Calculated properties

We ran rev-vdW-DF2 on the band of the Mo-O stretch of OH bonded to Mo (one mode per cell) at the reacting site before the step O-MoCl3(OH)* + H2O → O-MoCl2(OH)2* + HCl (earlier: MoCl5 binds at O-H and loses Cl as HCl, then H2O replaces the grafted group's Cl with OH, releasing HCl) on α-cristobalite SiO2(101) surface with 4.9 single silanol groups per nm² (1.6 nm² cell) (remark: not checked against measurements; less sure, as it couples to atoms that were held) and found that its infrared intensity (per cell, field normal to the surface) is 0.5 km/mol.